HSE run on ordered Si0.5Ge0.5 (P1), neutral vacant germanium site (VGe) (site 2 of 7), 28-atom cell (remark: doubtful: a label or description may not fit the structure that was computed) finished: calculated E_LUMO − E_HOMO = 0.000 eV
GGA-PBEsol run on NiAs-type AlAs, vanadium replacing aluminum, 1 in 36 finished: degree of spin polarisation around E_F = 13.78 %, net μ_spin per cell = 1.383 μ_B, largest local magnetic moment (spin contribution) = 1.550 μ_B